{"formula": "C6H3F3", "sg": "C2/c, No. 15", "xc": "HSE06+BSE", "binding energy E_bind of the lowest momentum-direct exciton [eV]": 2.794, "lowest dipole-allowed exciton energy [eV]": 3.707, "n at 589 nm including e–h interaction": 1.722}
{"formula": "lead scandium oxide Pb3Sc2O6", "sg": "I4/mmm, No. 139", "xc": "r²SCAN", "volume [Å³ per atom]": 15}
{"formula": "barium platinum nickel antimonide Ba2PtNiSb2", "sg": "P-6m2, No. 187", "xc": "WC", "volume [Å³ per atom]": 28}
{"formula": "InGaNAs", "sg": "Pmm2", "xc": "BLYP", "density of states N(E) averaged over approximately EF ± 0.4 eV [states/eV per atom]": 0.073}